Simulation summary

formula  symmetry  system  functional  remark  result
ordered Ba₀.₅Sr₀.₅Zr₀.₅Ti₀.₅O₃  F-43m  neutral antisite Zr on the Ba sublattice (ZrBa), 40-atom cell  r2SCAN meta-GGA  -  total magnetic moment per cell 2 μ_B; maximum local spin moment 0.898 μ_B
InGaAl2N4  P-42m  neutral N interstitial, 32-atom cell  GGA-PBE  -  total magnetic moment per cell 1 μ_B; maximum local spin moment 0.372 μ_B
Al₂InN₃  P2₁  Cd replacing In (CdIn), 1 in 4  GGA-PBE  doubtful  total magnetic moment per cell 0.872 μ_B; maximum local spin moment 0.217 μ_B
ordered Ge₀.₁Si₀.₉  Cm  neutral vacancy on the Si sublattice (VSi) (site 8 of 9), 30-atom cell  GGA-PBE  doubtful: the moment doesn't fit the electron count, so bands are partly filled on this k-mesh  total magnetic moment per cell 0.540 μ_B; maximum local spin moment 0.105 μ_B
Sc3In2N5  R-3m  Si substituting for In, 1 in 6  GGA-PBEsol  doubtful  total magnetic moment per cell 0.355 μ_B; maximum local spin moment 0.041 μ_B
ordered Sc₀.₅In₀.₅N  P-1  neutral vacancy on the Sc sublattice (VSc) (site 2 of 2), 24-atom cell  GGA-PBEsol  doubtful: it relaxed to a cell whose proportions differ from the given one's by over 8%  total magnetic moment per cell 0.617 μ_B; maximum local spin moment 0.070 μ_B
CdZnO2  Pmm2  neutral Zn vacancy, under +1% of biaxial strain in the (100) plane (on the ordered crystal's own axes), 32-atom cell  GGA-PBE  doubtful: the moment doesn't fit the electron count, so bands are partly filled on this k-mesh  total magnetic moment per cell 1.646 μ_B; maximum local spin moment 0.185 μ_B
ordered Si₂.₂₅Ge₀.₇₅N₄  P1  neutral vacancy on the Si sublattice (VSi) (site 7 of 9), 28-atom cell  GGA-PBEsol  doubtful: the moment doesn't fit the electron count, so bands are partly filled on this k-mesh  total magnetic moment per cell 3.598 μ_B; maximum local spin moment 0.547 μ_B
In4Sb3As  P-43m  neutral As vacancy, 32-atom cell  PBE0  -  total magnetic moment per cell 1 μ_B; maximum local spin moment 0.029 μ_B
nitratine (NaNO3)  R-3c  Ge substituting for N, 25% Ge  r2SCAN meta-GGA  -  total magnetic moment per cell 1 μ_B; maximum local spin moment 0.301 μ_B
ordered Mg₀.₇₅Cd₀.₂₅S  R3m  In replacing Cd (InCd), under -1.5% of biaxial strain in the (111) plane, 1 in 4  WC  doubtful  total magnetic moment per cell 0.926 μ_B
ordered MoSe₀.₇₅S₁.₂₅  Cm  Sc replacing Mo (ScMo) (site 2 of 4), 25% Sc  DFT-LDA  doubtful  total magnetic moment per cell 0.002 μ_B; maximum local spin moment 0.001 μ_B
MnRbSb  P4/nmm  neutral H at an interstitial site (Hᵢ), under -1.5% of biaxial strain in the (001) plane (on the ordered crystal's own axes), 24-atom cell  GGA-PBE  -  total magnetic moment per cell 1 μ_B; maximum local spin moment 4.120 μ_B
Al₂NP  P3m1  Si replacing N (SiN) (site 1 of 3), 1 in 9  GGA-PBE  doubtful  total magnetic moment per cell 0.013 μ_B; maximum local spin moment 0.002 μ_B
HLiS  Pmc2₁  P replacing S (PS) (site 1 of 2), 1 in 8  r2SCAN meta-GGA  -  total magnetic moment per cell 1 μ_B; maximum local spin moment 0.362 μ_B
ordered In₀.₇₅Ga₀.₂₅Se  P3m1  neutral vacancy on the Ga sublattice (VGa), 32-atom cell  PBE+D3(BJ)  doubtful: the moment doesn't fit the electron count, so bands are partly filled on this k-mesh  total magnetic moment per cell 0.772 μ_B; maximum local spin moment 0.049 μ_B